Calculated properties

DFT-r2SCAN gives a (110) slab of Hg2SnSiP4 in No. 82 (top layer P, then HgSn, from the bulk band edges) an ionization energy of 5.21 eV.